{"formula": "ZrPdAl2", "sg": "Pnma, no. 62", "xc": "r2SCAN", "absorption of a small sphere in water (400 to 700 nm) [μm²/μm³]": 14, "absorption of a small sphere in water (700 to 1350 nm) [μm²/μm³]": 3.4}
{"formula": "WNi4Pd", "sg": "F-43m, no. 216", "xc": "r2SCAN", "absorption of a small sphere in water (400 to 700 nm) [μm²/μm³]": 11, "absorption of a small sphere in water (700 to 1350 nm) [μm²/μm³]": 2.9}
{"formula": "Cu2Au4Ga", "sg": "I4/mmm, no. 139", "xc": "r2SCAN", "absorption of a small sphere in water (400 to 700 nm) [μm²/μm³]": 25, "absorption of a small sphere in water (700 to 1350 nm) [μm²/μm³]": 2.9}
{"formula": "TmRu2Si2", "sg": "I4/mmm, no. 139", "xc": "r2SCAN", "absorption of a small sphere in water (400 to 700 nm) [μm²/μm³]": 18, "absorption of a small sphere in water (700 to 1350 nm) [μm²/μm³]": 8.2}
{"formula": "ordered Hf0.75Zr0.125Ti0.125", "sg": "Amm2, no. 38", "xc": "r2SCAN", "absorption of a small sphere in water (400 to 700 nm) [μm²/μm³]": 12, "absorption of a small sphere in water (700 to 1350 nm) [μm²/μm³]": 4.2}
{"formula": "Ti2Ir5Si", "sg": "Pbam, no. 55", "xc": "r2SCAN", "absorption of a small sphere in water (400 to 700 nm) [μm²/μm³]": 5.9, "absorption of a small sphere in water (700 to 1350 nm) [μm²/μm³]": 2.6}
{"formula": "Ca2EuAsCl3", "sg": "P4/mmm", "xc": "r2SCAN+rVV10", "absorption of a small sphere in water (400 to 700 nm) [μm²/μm³]": 6.5, "absorption of a small sphere in water (700 to 1350 nm) [μm²/μm³]": 2.0}
{"formula": "Hf2TaRh", "sg": "P4/mmm, no. 123", "xc": "r2SCAN", "absorption of a small sphere in water (400 to 700 nm) [μm²/μm³]": 18, "absorption of a small sphere in water (700 to 1350 nm) [μm²/μm³]": 4.2}
{"formula": "Y4SiTeSe2", "sg": "P2/m, no. 10", "xc": "r2SCAN+rVV10", "absorption of a small sphere in water (400 to 700 nm) [μm²/μm³]": 18, "absorption of a small sphere in water (700 to 1350 nm) [μm²/μm³]": 15}
{"formula": "Sr3CaCu", "sg": "Pm-3m, no. 221", "xc": "r2SCAN", "absorption of a small sphere in water (400 to 700 nm) [μm²/μm³]": 65, "absorption of a small sphere in water (700 to 1350 nm) [μm²/μm³]": 7.1}
{"formula": "La2PdGa2", "sg": "C2/m", "xc": "r2SCAN", "absorption of a small sphere in water (400 to 700 nm) [μm²/μm³]": 23, "absorption of a small sphere in water (700 to 1350 nm) [μm²/μm³]": 5.9}
{"formula": "Zr3InN", "sg": "C2/m, no. 12", "xc": "r2SCAN", "absorption of a small sphere in water (400 to 700 nm) [μm²/μm³]": 14, "absorption of a small sphere in water (700 to 1350 nm) [μm²/μm³]": 4.5}
{"formula": "LuU4O4S5", "sg": "I4/mmm, no. 139", "xc": "r2SCAN", "absorption of a small sphere in water (400 to 700 nm) [μm²/μm³]": 3.3, "absorption of a small sphere in water (700 to 1350 nm) [μm²/μm³]": 4.4}
{"formula": "Cu2AsS3", "sg": "Cmc21, no. 36", "xc": "r2SCAN", "absorption of a small sphere in water (400 to 700 nm) [μm²/μm³]": 7.6, "absorption of a small sphere in water (700 to 1350 nm) [μm²/μm³]": 11}
{"formula": "ordered LaSb0.25As0.75", "sg": "Pmmm, no. 47", "xc": "r2SCAN+rVV10", "absorption of a small sphere in water (400 to 700 nm) [μm²/μm³]": 10, "absorption of a small sphere in water (700 to 1350 nm) [μm²/μm³]": 4.7}
{"formula": "NiRuGaAl", "sg": "F-43m", "xc": "r2SCAN", "absorption of a small sphere in water (400 to 700 nm) [μm²/μm³]": 17, "absorption of a small sphere in water (700 to 1350 nm) [μm²/μm³]": 7.1}
{"formula": "Ir2PdZn8", "sg": "Immm, no. 71", "xc": "r2SCAN", "absorption of a small sphere in water (400 to 700 nm) [μm²/μm³]": 18, "absorption of a small sphere in water (700 to 1350 nm) [μm²/μm³]": 5.0}
{"formula": "Sc4Pt2Zn5", "sg": "P2/m, no. 10", "xc": "r2SCAN", "absorption of a small sphere in water (400 to 700 nm) [μm²/μm³]": 22, "absorption of a small sphere in water (700 to 1350 nm) [μm²/μm³]": 4.7}
{"formula": "Au2CuAl", "sg": "I-4m2, no. 119", "xc": "r2SCAN", "absorption of a small sphere in water (400 to 700 nm) [μm²/μm³]": 18, "absorption of a small sphere in water (700 to 1350 nm) [μm²/μm³]": 3.7}
{"formula": "La6Zn5In", "sg": "Cmmm", "xc": "r2SCAN", "absorption of a small sphere in water (400 to 700 nm) [μm²/μm³]": 19, "absorption of a small sphere in water (700 to 1350 nm) [μm²/μm³]": 4.7}
{"formula": "Ca2Pd3CuAs4", "sg": "P-4m2, no. 115", "xc": "r2SCAN", "absorption of a small sphere in water (400 to 700 nm) [μm²/μm³]": 28, "absorption of a small sphere in water (700 to 1350 nm) [μm²/μm³]": 5.4}
{"formula": "Y2MnAl3", "sg": "P63/mmc, no. 194", "xc": "r2SCAN", "absorption of a small sphere in water (400 to 700 nm) [μm²/μm³]": 16, "absorption of a small sphere in water (700 to 1350 nm) [μm²/μm³]": 5.5}
{"formula": "KBaHg6", "sg": "P-6m2", "xc": "r2SCAN", "absorption of a small sphere in water (400 to 700 nm) [μm²/μm³]": 26, "absorption of a small sphere in water (700 to 1350 nm) [μm²/μm³]": 10}
{"formula": "Nb2V3W2", "sg": "C2/m, no. 12", "xc": "r2SCAN", "absorption of a small sphere in water (400 to 700 nm) [μm²/μm³]": 12, "absorption of a small sphere in water (700 to 1350 nm) [μm²/μm³]": 4.1}
{"formula": "Y2Co3Ge", "sg": "P63/mmc, no. 194", "xc": "r2SCAN", "absorption of a small sphere in water (400 to 700 nm) [μm²/μm³]": 14, "absorption of a small sphere in water (700 to 1350 nm) [μm²/μm³]": 3.8}
{"formula": "η-AuSn4", "sg": "Ccce, no. 68", "xc": "r2SCAN", "absorption of a small sphere in water (400 to 700 nm) [μm²/μm³]": 7.3, "absorption of a small sphere in water (700 to 1350 nm) [μm²/μm³]": 2.3}
{"formula": "Sr2MgAu3Sn4", "sg": "P-4m2, no. 115", "xc": "r2SCAN", "absorption of a small sphere in water (400 to 700 nm) [μm²/μm³]": 17, "absorption of a small sphere in water (700 to 1350 nm) [μm²/μm³]": 8.0}
{"formula": "MgPtIn4", "sg": "I4/mcm", "xc": "r2SCAN", "absorption of a small sphere in water (400 to 700 nm) [μm²/μm³]": 10, "absorption of a small sphere in water (700 to 1350 nm) [μm²/μm³]": 4.3}
{"formula": "WIr2", "sg": "Pnma, no. 62", "xc": "r2SCAN", "absorption of a small sphere in water (400 to 700 nm) [μm²/μm³]": 6.3, "absorption of a small sphere in water (700 to 1350 nm) [μm²/μm³]": 3.0}
{"formula": "Ca4Au3Ge", "sg": "I4/mmm, no. 139", "xc": "r2SCAN", "absorption of a small sphere in water (400 to 700 nm) [μm²/μm³]": 38, "absorption of a small sphere in water (700 to 1350 nm) [μm²/μm³]": 3.6}
{"formula": "Ti4MoCu", "sg": "P4/mmm, no. 123", "xc": "r2SCAN", "absorption of a small sphere in water (400 to 700 nm) [μm²/μm³]": 14, "absorption of a small sphere in water (700 to 1350 nm) [μm²/μm³]": 4.3}
{"formula": "Li2Cu2HfTe4", "sg": "C2/m, no. 12", "xc": "r2SCAN+rVV10", "absorption of a small sphere in water (400 to 700 nm) [μm²/μm³]": 12, "absorption of a small sphere in water (700 to 1350 nm) [μm²/μm³]": 2.1}